Simulation summary

ScZrCoNi (F-43m); DFT-r2SCAN; D(EF): 0.74 per eV per atom